Crystal & Symmetry & Case & Method & Remark & Result \\
\hline
MoRu₅Al₄ & P4/mmm, tetragonal & - & LDA & - & D(E) averaged from about 0.2 eV below to about 0.2 eV above EF 0.758 states/eV per atom \\
ZrPtGa & P63/mmc & +0.75% uniaxial strain along [11-20] & HSE06 & - & D(E) averaged from about 0.2 eV below to about 0.2 eV above EF 0.485 states/eV per atom; energy relative to the unstrained structure 0.780 meV atom⁻¹; longitudinal stress in uniaxial tension (+) or compression (−) 1.668 GPa \\
ZrNbSiC & P-6m2, hexagonal & - & r²SCAN-L & - & D(E) averaged from about 0.2 eV below to about 0.2 eV above EF 0.466 states/eV per atom \\
Zn₄BiTeSBr & I-4m2, tetragonal & - & r²SCAN+SOC & - & D(E) averaged from about 0.2 eV below to about 0.2 eV above EF 0.256 states/eV per atom \\
LaHfNi₂Ge₂ & P-3m1, trigonal & with the lattice vectors of LaTiNi₂Ge₂ & r²SCAN & - & D(E) averaged from about 0.2 eV below to about 0.2 eV above EF 0.493 states/eV per atom; polarization-averaged intraband plasma energy 3.582 eV; intraband plasma energy for polarisation parallel to the basal plane 3.524 eV; c-axis unscreened plasma energy 3.697 eV; ρ0λ averaged over transport directions 17.90 10⁻¹⁶ Ω m²; in-plane ρλ product 18.85 10⁻¹⁶ Ω m² \\
rutile RuO₂ & - & ε_biax = +1.5% in the (110) plane & rSCAN & - & D(E) averaged from about 0.2 eV below to about 0.2 eV above EF 0.532 states/eV per atom \\
MgIn₃ & Pm-3m, cubic & - & r²SCAN & - & D(E) averaged from about 0.2 eV below to about 0.2 eV above EF 0.354 states/eV per atom; polarization-averaged intraband plasma energy 8.714 eV; ρ0λ averaged over transport directions 9.811 10⁻¹⁶ Ω m² \\
BaMg₂Zn₂ & Cmmm, orthorhombic & - & r²SCAN+SOC & doubtful & D(E) averaged from about 0.2 eV below to about 0.2 eV above EF 0.554 states/eV per atom \\